Calculated properties

We ran MACE-MPA-0 (machine-learned potential) on ordered Sn<sub>1.25</sub>Ge<sub>0.25</sub>Si<sub>0.5</sub>C [P1] and found that its G<sub>H</sub> is 14.78 GPa, its Young's modulus (Voigt–Reuss–Hill average) is 41.12 GPa, its highest phonon frequency at q = 0 for the cell used in the calculation is 851.3 cm^-1, its ΔE<sub>mix</sub> vs. Cm Ge<sub>3</sub>SiC<sub>2</sub> and Cm Sn<sub>3</sub>SiC<sub>2</sub> is 7.848 meV per atom, its Poisson's ratio from the Hill-averaged bulk and shear moduli is 0.391 and its v<sub>L</sub> (polycrystal) is 3.843 km/s.
We ran DFT-PBEsol on the YFeIrSi<sub>2</sub>(1 0 0) surface [I-4m2] (8.0 Å thick) and found that its work function is 4.37 eV.
When FeCu<sub>4</sub>Se<sub>4</sub> [I-42m] is calculated with MACE-MPA-0 (machine-learned potential), the V/N is 19.8 A^3/atom.
We ran DFT-PBEsol on Mn2Fe2Pd3Ni [F222] (remark: doubtful: the cell and its end members may not have kept one structure) and found that its ΔE<sub>mix</sub> vs. I4/mmm Mn<sub>4</sub>Pd<sub>3</sub>Ni and I4/mmm Fe<sub>4</sub>Pd<sub>3</sub>Ni is 42.24 meV per atom.